Calculated properties

Within PBE0-D3(BJ)//ωB97X-D3(BJ), the metathesis reaction TaHF4 + SiH4 → TaH2F3 + SiH3F in the gas phase (remark: not checked against measurements) is found to have an activation enthalpy at 298 K relative to the separated reactants on the singlet surface of 77.6 kJ/mol.

Within LAK on r²SCAN geometries, c-Ge (Fd-3m) at a substitutional Cd doping level of 6.8×10²⁰ cm⁻³ (atomic fraction 1.56%) (periodic charge-neutral doping, pristine r2SCAN lattice constants, SOC not included, using the L-valley conduction band edge) (remark: the same calculation in HSE06 missed its lab check; the band is ill-defined at some k-points; the mass is rough, as the band is strongly mixed) is found to have a hole optical effective mass of 0.354 m_e and a bare plasma frequency ωp of 2.31 eV.

CH3OH(a) → CH3O(a) + H(a) on the Mo(110) surface with a preadsorbed chlorine density of 8.9 atoms/nm² (simulation cell of 1.12 nm² in the surface plane) was studied in r²SCAN+rVV10//rev-vdW-DF2 (remark: the same calculation in rev-vdW-DF2 missed its lab check on clean surfaces' barriers), where its Ea from the adsorbed reactant equals 0.67 eV and its energy of the activated complex relative to the reactant in the gas phase equals 0.43 eV.

A Mo-for-Ti substitution in tetragonal strontium titanium trioxide (space group I4/mcm) (net spin moment: 0 μB for charge +2, 1 μB for charge +1) was studied in DD-r²SCAN (remark: depends on the cell's size; may include a distortion of the host itself; such values missed their lab check), where its reorganization energy in charge state +2, from the optimized geometry of charge state +1 equals 0.99 eV, its Huang–Rhys factor in charge state +2, starting from the geometry of charge state +1 equals 23, its effective harmonic phonon energy of the q = +2 potential energy curve in the +2/+1 configuration coordinate diagram equals 35 meV, its reorganization energy in charge state +1, from the optimized geometry of charge state +2 equals 0.94 eV, its Huang–Rhys factor in charge state +1, starting from the geometry of charge state +2 equals 21 and its effective harmonic phonon energy of the q = +1 potential energy curve in the +2/+1 configuration coordinate diagram equals 37 meV.

An ordered monolayer of the thiol C18H38S (R-SH → RS* + H*, R = octadecyl, H* on a surface anion) on bare MgO(100) (4.55 molecules per nm², 2 per cell) was studied in optB88-vdW on rev-vdW-DF2 geometries (remark: this kind of calculation missed its lab check; such changes were mostly too negative; protons moved, so the layer isn't quite the equation's product), where its coating-induced vacuum level shift without band bending equals 0.64 eV.

Within G0W0@r²SCAN + r²SCAN relaxation energies, a Re-for-Si substitution in zircon-type ZrSiO4 (remark: spin-orbit coupling matters here, and is left out; less sure for a partly filled d or f shell; the host's gap may be too narrow; not converged with the cell's size; not checked against measurements) is found to have a trap level Et − Ev (+3/+2) of 1.68 eV.

Within binary-encounter-Bethe (BEB) theory on G0W0 levels//ωB97X-D3(BJ), gaseous W(CO)5(NCMe) (name: (acetonitrile)pentacarbonyltungsten) (remark: not checked against measurements) is found to have a total electron ionization cross section at 50 eV of 26.7 Å², a total electron ionization cross section at 70 eV of 28.8 Å², a total electron ionization cross section at 100 eV of 28.6 Å², a total electron ionization cross section at 200 eV of 23.6 Å², a total electron ionization cross section at 500 eV of 14.3 Å² and a total electron ionization cross section at 1000 eV of 8.79 Å².

Within HSE, (V_O + H) near the interface of amorphous SiO2 with overlying orthorhombic Hf0.5Zr0.5O2(100) (5.7 Å deep in a-SiO2, measured from interface 1) (remark: one site in one model; includes a wider rearrangement of the stack; not checked against measurements) is found to have a reaction energy for defect passivation by H2 molecules (negative for exothermic), Fermi level at gap centre of orthorhombic-phase Hf0.5Zr0.5O2 of -0.16 eV.

Within rev-vdW-DF2, Mg substituting for one Ni atom at a depth of 1.4 Å in Al-terminated NiAl(100) is found to have a height h of Mg above the top atoms of the bare surface of -0.89 Å, an off-centre displacement of the magnesium atom of 0.47 Å, a Mg–Al NN distance of 2.72 Å, a Mg–Ni NN distance of 2.78 Å, a QTAIM charge of Mg of 1.45 e and a Δr_max (host atoms) of 0.51 Å.

Within HSE06 on r²SCAN geometries, an In atom (bonded to 6 O; 3.91 Å from the defect) at an O vacancy holding two H (charge 0; as two H on metals; the missing O was bonded to 2 In and 1 Ga; nearest metals Ga at 1.9 Å, In at 2.0 Å, In at 2.1 Å, In at 3.4 Å and In at 3.8 Å) in amorphous In-Ga oxide (In:Ga = 2:1) (remark: such values missed their lab check, which had only other elements; a learned potential made the glass; the structure isn't a minimum in HSE06; includes a lasting rearrangement of the glass) is found to have a nuclear quadrupole interaction constant C_Q(¹¹⁵In) of 211 MHz.

Within HSE06 on r²SCAN geometries, an O atom (neighbours Ga at 1.85 Å (which has 4 O), Ga at 1.89 Å (5 O), Ga at 1.94 Å (5 O); 2.37 Å from the defect) at an O vacancy with one H 4.3 Å away (charge +1; as H on metal; the missing O was bonded to 1 In and 2 Ga; the metals nearest to the vacant site are Ga at 1.9 Å, In at 2.0 Å, Ga at 2.3 Å, In at 2.9 Å and Ga at 3.5 Å) in amorphous In-Ga oxide (In:Ga = 1:2) (remark: such values missed their lab check; a learned potential made the glass) is found to have an electric quadrupole coupling constant C_Q of the O-17 nucleus of 5.75 MHz and an EFG tensor asymmetry of 0.37.

An O atom (bonded to 2 In and 1 Ga; 3.45 Å from the defect) at interstitial H (charge -1; as a hydroxyl; nearest metals Ga at 2.4 Å, In at 2.4 Å, In at 2.5 Å, In at 2.7 Å and In at 3.5 Å) in amorphous In-Ga oxide (In:Ga = 3:1) was studied in HSE06 on r²SCAN geometries (remark: such values missed their lab check; a learned potential made the glass; metals trap two of the electrons, and in HSE06 such forms are almost never as stable as charge +1; includes a lasting rearrangement of the glass), where its electric quadrupole coupling constant C_Q of the O-17 nucleus equals 5.50 MHz.

The band of the symmetric C-H stretch of CH3 bonded to N (the higher in wavenumber of 2 such; one mode per cell) at the reacting site after the step N-H* + Hf(NMe2)4 → N-Hf(NMe2)3* + HNMe2 on amorphous Si3N4 with 4.3 NH2 and 4.3 NH per nm² (1.2 nm² cell) was studied in GGA-PBEsol (remark: one small patch, and a learned potential made the glass; the product may have lower forms), where its avg. bond length (stretching bonds) equals 1.110 Å.

Within HSE, a defect pair of a Ti-for-Zr substitution and a Mg-for-Zr substitution in m-zirconium(IV) oxide (lowest formation energy configuration for each q) (remark: not checked against measurements) is found to have a minimum principal component of the elastic dipole tensor for q = 0 (positive = expansive) of -13.9 eV, a P2 (q = 0), elastic dipole tensor eigenvalue with P1 ≤ P2 ≤ P3 (positive for expansion) of -8.9 eV and a largest eigenvalue of the defect force-dipole tensor at charge 0 (positive when the defect expands the lattice) of -0.6 eV.

the initial TS of Si–Si bond oxidation in Si(OH)3–SiH(SiH3)2 (silicon cluster model) by HO2⁻ in aqueous solution (3 further explicit waters, etchant at 1 mol/L, multistep oxidation; at this point: Si-O forms) was studied in ωB97M-V/SMD//B3LYP-D4, where its WBI of the Si–Si bond to the leaving group equals 0.85, its IAO charge on the central Si atom equals 1.56 e, its leaving Si atom charge (IAO) equals -0.10 e and its Wiberg bond order of the Si–O bond being formed equals 0.19.

an O dangling bond (back-bonded to two Al atoms) with added H near the amorphous Al2O3/monolayer MoS2 interface (1.3 Å deep in a-Al2O3, measured from interface 1) was studied in r²SCAN+rVV10 (remark: one site in one model; the defect moves or rebonds away from this site; a lower structure may be missing; not checked against measurements), where its energy released on binding a free H atom, Fermi level at the middle of the monolayer MoS2 band gap equals 4.22 eV and its energy released on binding a free H atom, Fermi level at the conduction band minimum of monolayer MoS2 equals 3.35 eV.

Within HSE, a defect pair of an interstitial F atom and a N-for-O substitution in quartz (silicon(IV) oxide) (space group P3_221) (net spin moment: 0 μB for charge 0, 1 μB for charge -1) (remark: a lower electronic state was found; such values missed their lab check) is found to have a reorganization energy in charge state 0, from the optimized geometry of charge state -1 of 3.64 eV.

Within PBEsol on r²SCAN geometries, a Ru-for-Zr substitution in orthorhombic zirconium disilicide (space group Cmcm) (rich limits from the elemental reference phases or the onset of spontaneous vacancy formation, neglecting secondary compound phases) (remark: not checked against measurements) is found to have a Ru impurity formation energy in the Zr-rich limit, referenced to bulk Ru of 2.73 eV and a Ru impurity formation energy in the Si-rich limit, referenced to bulk Ru of 0.46 eV.

Within r²SCAN-D4/SMD//B3LYP-D4, the H3PO4 etching step on Si(OH)2-O in the Si(OH)2O(SiH2O)3 ring model of SiO2, cleaving its Si-O bond in water (plus 3 explicit H2O, etchant conc. 1 M, proceeding associatively on a path other than the lowest found) (remark: this method missed its lab check) is found to have a Gibbs free energy barrier at 25 °C (largest rise from the reactants or any preceding minimum) of 70.1 kJ/mol.

Within RPBE on r²SCAN geometries, migration of the La interstitial in cubic tungsten mononitride (space group Pm-3m) (remark: not checked against measurements; a lower resting form isn't counted; a structure wasn't relaxed in its final electronic state; a lower path may be missing) is found to have a barrier to long-range 3D migration of 5.31 eV and a formation energy of the highest transition state for La migration, referenced to bulk La of 9.14 eV.

The C primary knock-on atom (PKA) in hexagonal carborundum (space group P6_3mc) (polytype 4H, site: one of the inequivalent positions, coordination: 4 Si, cell: 192 atoms at 0 K, recoil direction: [0.01 0.04 -0.05 1], angle to bonded-neighbor direction: 69°, impact parameter: 0.1 Å to Si lying 3.1 Å ahead, recoil energy: 67.5 eV, one run) was studied in r²SCAN molecular dynamics, where its displacement of the primary knock-on atom from its lattice site at 24.01 fs equals 0.70 Å, its displacement of the primary knock-on atom from its lattice site at 35.81 fs equals 0.90 Å, its displacement of the primary knock-on atom from its lattice site at 53.39 fs equals 1.79 Å, its displacement of the primary knock-on atom from its lattice site at 80.73 fs equals 1.61 Å, its displacement of the primary knock-on atom from its lattice site at 121 fs equals 1.10 Å and its displacement of the primary knock-on atom from its lattice site at 181.81 fs equals 0.21 Å.

Within RPBE ΔSCF on r²SCAN+rVV10 geometries, a surface Rh atom (bonded to H and 9 Rh, and to Cl of the adsorbate; 0.1 Å above the adsorbate-free surface's top heavy atom) beside the adsorbed product of the step SiH2Cl* → SiH2* + Cl* (earlier: SiH2Cl2 dissociates at its bond to Cl) on bare (111)-oriented rhodium surface (surface concentration Γ = 1.01 nm⁻²) (remark: its lab check passed, but had no case like this; the product may have lower forms) is found to have a Rh 3d5/2 binding energy (referenced to the Fermi level, calibrated to one measured line) of 306.87 eV and a Rh 3d5/2 binding energy shift relative to the substrate peak of -0.35 eV.

the reaction HCOOH* → COOH* + H* on Ru(0001) precovered with 1.9 (MeCp) per nm² (1.59 nm² cell) was studied in harmonic transition-state theory on optB88-vdW//rev-vdW-DF2 (remark: the same calculation in rev-vdW-DF2 missed its lab check on clean surfaces' barriers), where its log10 of the forward rate constant in s⁻¹ at 200 °C equals 9.9, its log10 of the forward rate constant in s⁻¹ at 300 °C equals 10.4, its log10 of the forward rate constant in s⁻¹ at 400 °C equals 10.7 and its 300 °C reverse rate constant per site at unit coverages, log10(k/s⁻¹) equals 2.7.

An Au-for-Ru substitution in tetragonal intermetallic Ru2Al3 (space group I4/mmm) was studied in PBEsol on r²SCAN geometries (remark: not checked against measurements), where its Au impurity formation energy, referenced to bulk Au and bulk Ru equals 0.48 eV.

Within binary-encounter-Bethe (BEB) theory on G0W0 levels//ωB97X-D3(BJ), gaseous GeH(NH2)3 (name: triaminogermane) (remark: not checked against measurements) is found to have a total electron ionization cross section at 70 eV of 12.3 Å², a total electron ionization cross section at 100 eV of 11.9 Å², a total electron ionization cross section at 200 eV of 9.43 Å², a total electron ionization cross section at 500 eV of 5.51 Å² and a total electron ionization cross section at 1000 eV of 3.33 Å².

Within PBEsol ΔSCF on r²SCAN+rVV10 geometries, a C atom (bonded to O and 2 C) of intact adsorbed hexafluoroacetylacetone (enol) on hydroxylated hexagonal La2O3(0001), with 10.0 OH per nm² (coverage 0.83 per nm²) (remark: not checked against measurements; one of several forms of this termination; the surface is metastable, as it has a lower form; a bond of the surface opens; a little less sure, as it converged slowly) is found to have a chemical shift in C 1s binding energy against C bonded to O and 2 C in gaseous 1,1,1,5,5,5-hexafluoro-2,4-pentanedione (bonds of 1.31, 1.36 and 1.52 Å to heavy atoms) of -3.98 eV.

Within rev-vdW-DF2, the reaction HfCp2N* → HfCpN* + (Cp)* on Hf/N-terminated HfN(100) (remark: this method puts whole depositions too far uphill; an adsorbate's ring lies on the surface, and has nearly left its metal) is found to have a reaction energy for separately adsorbed reactants and products of 0.08 eV.

Within LAK on r²SCAN geometries, an O atom (bonded to 2 Ga and 2 Zn; 3.80 Å from the defect) at an O vacancy (charge +2; the missing O was bonded to 1 Ga and 2 Zn; nearest metals Zn at 1.9 Å, Ga at 2.4 Å, Zn at 2.4 Å, Ga at 2.7 Å and Zn at 2.8 Å) in amorphous gallium-zinc oxide (1:1 Ga:Zn) (remark: such values missed their lab check; a learned potential made the glass) is found to have an electric quadrupole coupling constant C_Q of the O-17 nucleus of -1.54 MHz.

non-polar orthorhombic (Pbcn) HfO2 with N on 1.56% of the anion sites and H on 1.56% of the anion sites (Hf32O62NH supercell, zero stress) was studied in r²SCAN+rVV10, where its effective coordination number of hafnium equals 5.8, its mean bond length around Hf equals 2.081 Å, its effective coordination number of oxygen equals 2.9, its mean bond length around O equals 2.081 Å, its effective coordination number of nitrogen equals 3.0 and its mean bond length around N equals 2.023 Å.

the gas-phase dissociative ionization e⁻ + SnMe3(NMe2) → SnMe2(NMe2)⁺ + CH3 + 2 e⁻ was studied in CCSD(T)//ωB97X-D3(BJ) (remark: not checked against measurements), where its minimum energy thermochemically required for the reaction at 0 K equals 8.81 eV.

an interstitial Y atom in hydrogenated amorphous silicon containing 10 at.% hydrogen (averaged over the lowest-energy site in each cell) was studied in r²SCAN+rVV10 on r²SCAN geometries (remark: not checked against measurements; a learned potential made the glass; charge or spin leaves the guest in some cells), where its trap level Et − Ev (+2/+1) equals 0.31 eV and its trap level Et − Ev (+1/0) equals 0.79 eV.

an excess fluorine atom in a-W4N (mean value for the set of cells) was studied in r²SCAN on a learned potential's geometries (remark: a learned potential made the glass; too high, as those sites weren't relaxed in DFT), where its median relative site energy vs. the most stable site, other sites only equals 2.76 eV.